When butanal adsorbed on pristine C54-TiSi2(001) (1.57 nm² cell, gas at 10 Pa) is calculated with transition-state theory on optB88-vdW//r²SCAN+rVV10 (remark: not checked against measurements; the adsorbed molecule has a nearly broken bond; the slab has a lower form), the common logarithm of the fraction of sites occupied by the intact molecule at equilibrium at 250 °C, disregarding reactions is 0.0.
When HfCl4 adsorbed on a full inhibitor layer of acetylacetone (enol) (bound by Hacac → C5H7O2* + ½ H2; 2.7 per nm²), less one molecule per cell, on clean (111) facet of Cu (1.48 nm² cell, gas at 10 Pa) is calculated with transition-state theory on optB88-vdW//r²SCAN+rVV10 (remark: not checked against measurements; its electronic state is in doubt; the inhibitors move aside, over an unknown barrier; with estimated vibrations), the common logarithm of the fraction of sites occupied by the intact molecule at equilibrium at 250 °C, disregarding reactions is 0.0.